First-principles data

| compound | method | segregation free energy at grain boundaries (ΔF_seg) [eV] | segregation energy at the most favourable site [eV] | misfit volume ΔV [Å3] |
|---|---|---|---|---|
| Ni dissolved in Au at 550 K | r²SCAN | -0.138 | 0.011 | -6.480 |